Calculated properties

With RPBE//rev-vdW-DF2, we obtain for the elementary step CH₃C(C)C(CH₂)CH₃* + O* → CH₃C(C)C(CH)CH₃* + OH* on Ru(0001) (remark: not checked against measurements) a ΔE_rxn (species adsorbed separately) of 0.14 eV.
With optB88-vdW//rev-vdW-DF2, we obtain for MoO(C₆H₆)* → MoO* + C₆H₆* on Mo(111) (remark: this method puts whole depositions too far uphill) a ΔE_rxn (species adsorbed separately) of 0.23 eV.